[DFT (r2SCAN)] Fe2CoNiPt2 (Fdd2): ΔHf = -0.20 eV per atom
[DFT (r2SCAN)] orthorhombic HfW2Mo9N6 (Imm2, No. 44): bulk modulus = 299 GPa
[a fit to the RPA's screening (on r²SCAN's bands)] orthorhombic Li2AcInSe4 (Ama2, No. 40): inverse range of the dielectric screening = 1.18 Å⁻¹
[DFT (r2SCAN)] orthorhombic HfTi2N3 (Cmmm, No. 65): bulk modulus = 279 GPa
[DFT (r2SCAN)] tetragonal CaPrPd6 (P4/mmm, No. 123) (remark: 4f moments left out): magnetic moment = 0.00 μ_B/atom
[DFT (r2SCAN)] rhombohedral Al3RuO6 (R32, No. 155): density ρ = 5.13 g/cc, ΔE vs. competing phases = 72 meV per atom, E_coh = 6.09 eV per atom
[DFT (r2SCAN)] monoclinic Mg4Ta6Mo6Ga2C9 (C2/m, No. 12): V/N = 13.6 A^3/atom
[DFT (r2SCAN)] rhombohedral LaOI (R-3m, No. 166): density ρ = 5.55 g/cc, ΔE vs. competing phases = 132 meV per atom, E_coh = 5.62 eV per atom